low-density amorphous structure of InGaZnO₄ at 4.75 grams per cubic centimetre, Zn atom (neighbours O at 1.80, 1.88 and 2.09 Å; nearest metal Ga at 2.83 Å; 2.53 Å from the defect) at an O vacancy (charge +2; the missing O was bonded to 1 In and 2 Zn; nearest metals In at 2.3 Å, Zn at 2.5 Å, Zn at 2.8 Å, Ga at 3.2 Å and Ga at 3.4 Å) | r2SCAN (remark: such values missed their lab check; a learned potential made the glass) | zinc-67 quadrupolar coupling C_Q -48.8 MHz | quadrupole asymmetry parameter η 0.73